First-principles data

When one HCl molecule in hybrid organosilica glass (SiCOH) with CH₂ substituted for one in four bridging oxygens (simulation cell Si₃₂C₁₆O₄₈H₃₂) (lowest-energy solute site in one amorphous cell, centred 2.61 Å from the nearest atom of the solute-free host, minimum solute–host separation r(H–O) = 2.00 Å) is calculated with rev-vdW-DF2 on r²SCAN+rVV10 geometries (remark: not checked against measurements; the glass is a bond-switching model), the E_sol (vs. free gas, < 0 if bound) is -0.45 eV.